PBE0-D3(BJ)/SMD//B3LYP-D4 gives the oxidation of the Ge–Ge bond in the germanium cluster model GeH(GeH3)F–GeH3 by peracetic acid in aqueous solution (3 further explicit waters, etchant at 1 mol/L, multistep oxidation) (remark: this method missed its lab check; the change with temperature is unreliable; ωB97M-V's barriers for Ge and SiGe are far above those from measured etch rates) a base-10 logarithm of the per-bond Eyring rate in s⁻¹ at 80 °C and an etchant concentration of 1 mol L⁻¹ of -4.4.
r²SCAN-D4//ωB97X-D3(BJ) predicts that gaseous W(OMe) (name: methoxotungsten) (remark: a ground state's spin is unsure) has an Eel(S = 5/2) − Eel(S = 3/2) of -0.33 eV.
r2SCAN predicts that wolfram [Im-3m] (under a constant hydrostatic pressure of 4 GPa, in tension along [111], other stresses relaxed, stress and strain counted from the hydrostatic state) has a relative change in volume ΔV/V0 under 1% tensile strain of 0.4 %, a relative change in volume ΔV/V0 under 2.5% tensile strain of 1.0 %, a relative change in volume ΔV/V0 under 5% tensile strain of 2.0 %, a relative change in volume ΔV/V0 under 7.5% tensile strain of 3.0 %, a relative change in volume ΔV/V0 under 10% tensile strain of 3.9 % and a relative change in volume ΔV/V0 under 12.5% tensile strain of 5.0 %.
PBE0-D3(BJ)/SMD//B3LYP-D4 gives the aqueous oxidation of the Si-Si bond of Si(OH)3-SiH3 (a cluster model of silicon) by peracetic acid with HF (3 further explicit waters, etchant at 1 mol/L, its parts already together, multistep oxidation) (remark: this method missed its lab check) a Gibbs energy change ΔG for forming the prereaction complex from the separated reactants at 25 °C of 8.2 kJ/mol, a free energy of activation from the separated reactants to the first transition state at 25 °C (Si–O bond formation with 2 hydrogen transfers) of 64.9 kJ/mol, a ΔG(INT) vs. separated reactants (adduct, 25 °C) of 62.3 kJ/mol, a Gibbs free energy of TS2 (Si–O formation, Si–Si and O–O cleavage, H transfer) relative to the separated reactants at 25 °C of 68.3 kJ/mol and a product-complex free energy at 25 °C, referenced to the free reactants of -520.5 kJ/mol.